Simulation summary

* Nb2Sn2S5ClSe2 in P3m1, middle pair: PET-MAD-S 1.6 (machine-learned potential) (remark: doubtful: it includes the strain energy of another functional's geometry) interaction energy of the pair (negative for attraction) 1.253 eV
* Nb1 P3 Ta2, (10-10) surface slab, about 10 Å thick ({11-20} on the underlying hexagonal axes), with Mo for the outermost Ta: DFT (LDA) work function 4.48 eV
* fcc Cu, (110) surface plane, 3.8 Å film: WC (remark: doubtful) density of states within about 0.2 eV of the Fermi level 0.318 states/eV per atom
* WNb in Cmmm, (100) surface, 8.0 Å film: DFT (LDA) surface energy 3.64 J/m²
* D019 Ti<sub>3</sub>Ga in P6<sub>3</sub>/mmc, No. 194, (0001) surface plane, 11.5 Å film: DFT (r2SCAN) surface energy 2.11 J/m²
* As2 S3, nanosheet: DFT (PBE) formation energy -0.13 eV per atom
* hexagonal Hf1 Mo3 N6 Nb2 in P-62m, No. 189: DFT (PBEsol) formation energy -0.96 eV per atom
* α-B, neutral point defect He<sub>i</sub>, 48-atom cell, from the pure elements: DFT (PBEsol) formation energy 1.45 eV
* monoclinic Mo3 Nb2 in C2/m, No. 12: MACE-MPA-0 (machine-learned potential) formation energy -0.08 eV per atom
* trigonal ordered Ge<sub>0.875</sub>Sn<sub>0.125</sub> in P3m1, No. 156, neutral point defect Ge<sub>Sn</sub>, under +3% of biaxial strain in the (0001) plane, 32-atom cell: HSE03 calculated gap between filled and empty levels 0.000 eV
* tetragonal Bi2 O2 Se1 in I4/mmm, No. 139, (101) surface plane, 11.2 Å film: PBE+D3(BJ) electron affinity 3.22 eV
* hexagonal Bi2 O9 Si3 in P6<sub>3</sub>/m, No. 176, point defect Hf<sub>Bi</sub>, 1 in 4: HSE06@PBE calculated widest gap near the Fermi level 2.628 eV, calculated gap between filled and empty levels 1.330 eV, largest spin moment on one atom 0.275 μB
* In3AlAsSb3 in R3m, neutral As-on-In antisite (site 1 of 3), 32-atom cell: BLYP density of states within about 0.4 eV of the Fermi level 0.491 states/eV per atom
* 2H-VS2 in P63/mmc, sheet, 2 layers: PBE+D3(BJ) density of states within about 0.2 eV of the Fermi level 0.343 states/eV per atom, spin polarisation near the Fermi level -23.88 %, largest spin moment on one atom 0.800 μB
* orthorhombic N5 Sc3 Y2 in Immm, No. 71, (010) surface plane, 9.4 Å film: DFT (PBE) ionization energy 3.31 eV
* orthorhombic PtSi, (001) surface plane, 14.8 Å film: DFT (PBE) (remark: doubtful: it includes the strain energy of another functional's geometry) surface energy 1.41 J/m²
* MoReS2Te2 in Imm2, (110) surface, 10.0 Å film: r2SCAN+rVV10 (remark: doubtful: it includes the strain energy of another functional's geometry) surface energy 0.65 J/m²
* trigonal Al2 Ga3 In1 N6 in P3m1, No. 156: MACE-MPA-0 (machine-learned potential) elastic constant C44 72.09 GPa, Poisson's ratio (Hill average) 0.258, Vickers hardness (empirical estimate) 13.75 GPa
* PtNiGe2 in Pmc21, (010) surface, 12.1 Å film: DFT (PBE) surface energy 1.56 J/m²
* Mo2 S1 Se2 Te1, nanosheet: DFT (LDA) electron affinity 4.12 eV
* CdI2-type MgCl<sub>2</sub>, nanosheet, 2 layers: r2SCAN+rVV10 ionization energy 8.58 eV
* monoclinic Al1 Ga3 In2 N6 in C2/m, No. 12: r2SCAN+D3(BJ) (remark: doubtful: the cell is unstable against strain in DFT) shear modulus (Hill average) 98.59 GPa, Young's modulus (Hill average) 258.2 GPa, Poisson's ratio (Hill average) 0.309, longitudinal speed of sound in a polycrystal 6.926 km/s, transverse speed of sound in a polycrystal 3.640 km/s, elastic Debye temperature 558.3 K
* V2RhCoGe2 in Pmn21: DFT (r2SCAN) density of states within about 0.4 eV of the Fermi level 0.797 states/eV per atom
* beta-Ga2O3 in C2/m, Hg substituting for Ga (4-fold site), 12.5% Hg: DFT (PBEsol) lattice constant a 12.20 Å, lattice constant b 3.108 Å, lattice constant c 6.076 Å, mean distance from the doped site to its 4 nearest neighbours 2.125 Å, change in volume per atom 4.984 %
* tetragonal C1 Ge2 O2 in I-4m2, No. 119, nanosheet, 1 layer: r2SCAN+D3(BJ) ionization energy 7.79 eV
* Ga3AlP4 in Amm2, In substituting for Ga (site 2 of 2), 1 in 12: DFT (PBE) substitution energy 0.54 eV
* CrTe in Fm-3m, (001) surface, 14.3 Å film: DFT (PBE) work function 4.19 eV
* trigonal Hf1 Se2 Te2 Zr1 in P-3m1, No. 164, point defect In<sub>Hf</sub>, 1 in 4: DFT (LDA) (remark: doubtful: it includes the strain energy of another functional's geometry) substitution energy 2.75 eV
* tetragonal ordered Mg<sub>0.5</sub>Zn<sub>0.5</sub>Cl<sub>2</sub> in P-4m2, No. 115, point defect Se<sub>Cl</sub> (next to 2 Zn), 6.25% Se: rev-vdW-DF2 calculated widest gap near the Fermi level 2.441 eV, calculated gap between filled and empty levels 0.646 eV
* GeSiN2O in P21, neutral Li interstitial, 30-atom cell: DFT (r2SCAN) calculated widest gap near the Fermi level 4.028 eV, calculated gap between filled and empty levels 0.000 eV
* perovskite KMgF3 in Pm-3m, Cu substituting for Mg, 25% Cu: LAK net spin moment of the cell 1 μB, largest spin moment on one atom 0.811 μB
* monoclinic Cu2 S2 Se2 W1 in P2, No. 3, nanosheet, 2 layers: DFT (LDA) electron affinity 4.27 eV